According to r2SCAN+rVV10, TiSc3Ag3Te8 [R-3m] has a mean Bader basin volume (Ag) of 20.3 Å³, a mean Bader basin volume (Sc) of 11.9 Å³, a mean Bader basin volume (Ti) of 11.4 Å³ and a mean Bader basin volume (Te) of 38.0 Å³. At the r2SCAN meta-GGA level, Ru4Hf3Ge [Pmmm] shows a mean Bader basin volume (Hf) of 12.3 Å³, a mean Bader basin volume (Ru) of 19.1 Å³ and a mean Bader basin volume (Ge) of 14.6 Å³. According to r2SCAN meta-GGA, Rh4La3Ge4 [I-43m] has a mean Bader basin volume (La) of 23.0 Å³, a mean Bader basin volume (Rh) of 19.8 Å³ and a mean Bader basin volume (Ge) of 19.6 Å³. At the r2SCAN+U+rVV10 level, Fe2BaTlBr8 [P1] shows a mean Bader basin volume (Tl) of 31.9 Å³, a mean Bader basin volume (Ba) of 27.3 Å³, a mean Bader basin volume (Fe) of 13.3 Å³ and a mean Bader basin volume (Br) of 39.8 Å³. At the r2SCAN+rVV10 level, Sn3Bi2Te6 [R-3m] shows a mean Bader basin volume (Bi) of 27.7 Å³, a mean Bader basin volume (Sn) of 25.6 Å³ and a mean Bader basin volume (Te) of 38.8 Å³. According to r2SCAN meta-GGA, V6CoGa [Pm-3] has a mean Bader basin volume (V) of 11.6 Å³, a mean Bader basin volume (Co) of 16.3 Å³ and a mean Bader basin volume (Ga) of 16.6 Å³. According to r2SCAN meta-GGA, Rh2Ni6W [C2/m] has a mean Bader basin volume (W) of 12.8 Å³, a mean Bader basin volume (Ni) of 10.8 Å³ and a mean Bader basin volume (Rh) of 14.6 Å³. According to r2SCAN meta-GGA, Zn5Au4Ca2 [Fmmm] has a mean Bader basin volume (Ca) of 14.3 Å³, a mean Bader basin volume (Au) of 25.1 Å³ and a mean Bader basin volume (Zn) of 16.6 Å³. According to r2SCAN meta-GGA, Ga2CoMn3V2 [R3m] has a mean Bader basin volume (V) of 11.6 Å³, a mean Bader basin volume (Mn) of 13.1 Å³, a mean Bader basin volume (Co) of 14.1 Å³ and a mean Bader basin volume (Ga) of 15.3 Å³. According to r2SCAN meta-GGA, Pt2NiCo5 [Pbam] has a mean Bader basin volume (Co) of 10.4 Å³, a mean Bader basin volume (Ni) of 10.6 Å³ and a mean Bader basin volume (Pt) of 17.1 Å³. At the r2SCAN meta-GGA level, CaLa2Cu2O7 [I4/mmm] shows a mean Bader basin volume (Ca) of 12.3 Å³, a mean Bader basin volume (La) of 17.6 Å³, a mean Bader basin volume (Cu) of 7.1 Å³ and a mean Bader basin volume (O) of 12.2 Å³. At the r2SCAN meta-GGA level, CaMoRuP2 [I-4m2] shows a mean Bader basin volume (Ca) of 13.0 Å³, a mean Bader basin volume (Mo) of 16.2 Å³, a mean Bader basin volume (Ru) of 18.1 Å³ and a mean Bader basin volume (P) of 18.3 Å³. According to r2SCAN+rVV10, PuHCl6 [C2/c] has a mean Bader basin volume (Pu) of 16.8 Å³, a mean Bader basin volume (H) of 2.7 Å³ and a mean Bader basin volume (Cl) of 32.5 Å³. According to r2SCAN meta-GGA, B3 beryllium telluride has a mean Bader basin volume (Be) of 3.0 Å³ and a mean Bader basin volume (Te) of 42.2 Å³. According to r2SCAN meta-GGA, Ga2CuIr [Cmme] has a mean Bader basin volume (Ir) of 19.3 Å³, a mean Bader basin volume (Cu) of 12.0 Å³ and a mean Bader basin volume (Ga) of 11.5 Å³. At the r2SCAN meta-GGA level, Pt2PdY [P4/mmm] shows a mean Bader basin volume (Y) of 12.5 Å³, a mean Bader basin volume (Pd) of 16.9 Å³ and a mean Bader basin volume (Pt) of 19.7 Å³. At the r2SCAN meta-GGA level, Pt3RhLa2P4 [P-4m2] shows a mean Bader basin volume (La) of 19.8 Å³, a mean Bader basin volume (Rh) of 17.4 Å³, a mean Bader basin volume (Pt) of 19.6 Å³ and a mean Bader basin volume (P) of 15.5 Å³. According to r2SCAN+rVV10, C4H10CaN2O5 [P-1] has a mean Bader basin volume (Ca) of 11.7 Å³, a mean Bader basin volume (C) of 6.3 Å³, a mean Bader basin volume (O) of 15.5 Å³, a mean Bader basin volume (N) of 13.6 Å³ and a mean Bader basin volume (H) of 4.1 Å³. According to r2SCAN meta-GGA, alpha-quartz SiO2 [P3221] has a mean Bader basin volume (Si) of 2.7 Å³ and a mean Bader basin volume (O) of 17.6 Å³. According to r2SCAN+U, Mn3In2Sb3O14 [C2/m] has a mean Bader basin volume (Mn) of 9.8 Å³, a mean Bader basin volume (In) of 12.5 Å³, a mean Bader basin volume (Sb) of 8.7 Å³ and a mean Bader basin volume (O) of 12.7 Å³. At the r2SCAN meta-GGA level, RuGdO4 [P-1] shows a mean Bader basin volume (Gd) of 14.2 Å³, a mean Bader basin volume (Ru) of 9.9 Å³ and a mean Bader basin volume (O) of 12.4 Å³. At the r2SCAN+rVV10 level, CsGaBr3 [P21/c] shows a mean Bader basin volume (Cs) of 40.1 Å³, a mean Bader basin volume (Ga) of 15.9 Å³ and a mean Bader basin volume (Br) of 41.9 Å³. At the r2SCAN meta-GGA level, SnAlPt [F-43m] shows a mean Bader basin volume (Pt) of 30.6 Å³, a mean Bader basin volume (Al) of 7.8 Å³ and a mean Bader basin volume (Sn) of 20.2 Å³. At the r2SCAN meta-GGA level, Cu4Zn3Ga [P4/mmm] shows a mean Bader basin volume (Cu) of 12.7 Å³, a mean Bader basin volume (Zn) of 12.2 Å³ and a mean Bader basin volume (Ga) of 13.5 Å³.